Computed values

PBEsol run on (112̄0)-oriented Cd2 I1 P1 surface (space group #156), film thickness 4.3 Å finished: surface energy = 0.2 J/m2
PBEsol run on (110)-oriented Co1 Fe3 surface (space group #123), film thickness 4.0 Å finished: surface energy = 2.7 J/m2
PW91 run on CdPb (space group P-6m2), (11-20) surface, 6.8 Å film finished: surface energy = 0.3 J/m2
revPBE run on (010)-oriented orthorhombic WP₂ surface, film thickness 11.1 Å (remark: doubtful: it includes the strain energy of another functional's geometry) finished: surface energy = 1.3 J/m2
PBEsol run on (100)-oriented C1 Ge2 Si1 surface (space group #31), film thickness 6.2 Å finished: surface energy = 1.4 J/m2
PBEsol run on Mg3Zn2O5 (space group C2/m), (100) surface, 17.3 Å film finished: surface energy = 2.6 J/m2
PBEsol run on RuNiAl2 (space group P4/mmm), (110) surface, 6.3 Å film finished: surface energy = 2.2 J/m2
MACE-MPA-0 (machine-learned potential) run on (010)-oriented B2 Nb1 Ti1 surface (space group #38), film thickness 8.2 Å finished: surface energy = 3.1 J/m2
PET-OMAD-S (machine-learned potential) run on (100)-oriented Mo1 W1 surface (space group #65), film thickness 7.9 Å finished: surface energy = 4.0 J/m2
PBEsol run on (001)-oriented Mg1 O2 Sr1 surface (space group #62), film thickness 16.3 Å finished: surface energy = 1.2 J/m2
SevenNet-0 (machine-learned potential) run on (0001)-oriented β-Ge₃N₄ surface, film thickness 7.7 Å finished: surface energy = 1.8 J/m2
MACE-MPA-0 (machine-learned potential) run on Co (space group Fm-3m), (001) surface, 20.8 Å film finished: surface energy = 2.6 J/m2 [experimental value: Co (Fm-3m): mean surface energy 1.95 J/m² (solid-vapour, near melting point)]
r2SCAN run on In3Al3P3Sb2As (space group P31m), (10-10) surface, 18.9 Å film finished: surface energy = 0.3 J/m2
MEAM (force field) run on (101̄0)-oriented Fe1 Pt1 surface (space group #166), film thickness 4.7 Å finished: surface energy = 2.5 J/m2
LDA run on (112̄0)-oriented Al1 As1 Ga1 Sb1 surface (space group #160), film thickness 4.2 Å finished: surface energy = 0.6 J/m2
PBEsol run on (101)-oriented As2 Fe2 Sr1 surface (space group #139), film thickness 3.7 Å (remark: doubtful) finished: surface energy = 1.3 J/m2